{"formula": "CsLiSO4", "sg": "Pna21", "xc": "r²SCAN", "r2SCAN high-frequency relative permittivity": 2.32}
{"formula": "NbS2Br2", "sg": "C2/m", "xc": "r²SCAN", "r2SCAN high-frequency relative permittivity": 5.04}
{"formula": "Si2O3(SO4)", "sg": "P41212", "xc": "r²SCAN", "r2SCAN high-frequency relative permittivity": 2.12}
{"formula": "NaGaBr2Cl2", "sg": "Fmm2", "xc": "r²SCAN", "r2SCAN high-frequency relative permittivity": 2.82}
{"formula": "Be3(BO3)F3", "sg": "Cmc21", "xc": "r²SCAN", "r2SCAN high-frequency relative permittivity": 1.84}
{"formula": "magnesium tin sulfide (Mg2SnS4)", "sg": "I-4", "xc": "r²SCAN", "r2SCAN high-frequency relative permittivity": 4.41}
{"formula": "LaOF", "sg": "P-62m", "xc": "r²SCAN", "r2SCAN high-frequency relative permittivity": 3.80}
{"formula": "calcium beryllium fluoride (CaBeF4)", "sg": "I41/a", "xc": "r²SCAN", "r2SCAN high-frequency relative permittivity": 2.14}
{"formula": "calcium beryllium nitride (CaBe2N2)", "sg": "I4/mcm", "xc": "r²SCAN", "r2SCAN high-frequency relative permittivity": 4.79}
{"formula": "ordered Ba0.5Ca0.5CO3", "sg": "P63/m", "xc": "r²SCAN", "r2SCAN high-frequency relative permittivity": 2.62}
{"formula": "K2MgSbI", "sg": "P4/nmm", "xc": "r²SCAN", "r2SCAN high-frequency relative permittivity": 4.71}
{"formula": "Ba3Cd2Sb2Te2", "sg": "R-3m", "xc": "r²SCAN", "r2SCAN high-frequency relative permittivity": 8.85}
{"formula": "CsBiP2S6", "sg": "P21", "xc": "r²SCAN", "r2SCAN high-frequency relative permittivity": 5.41}
{"formula": "Ac2TeI4", "sg": "C2/m", "xc": "r²SCAN", "r2SCAN high-frequency relative permittivity": 5.22}
{"formula": "sodium copper sulfide (NaCuS)", "sg": "P4/nmm", "xc": "r²SCAN", "r2SCAN high-frequency relative permittivity": 6.05}
{"formula": "MgH(BH4)", "sg": "Pbcm", "xc": "r²SCAN", "r2SCAN high-frequency relative permittivity": 2.24}